Compound, Symmetry, Functional, Shortest Np–F bond length [Å], Shortest Rb–F bond length [Å]
Rb3NpF8, "I4/mmm, No. 139", r2SCAN+U, 2.19, 2.83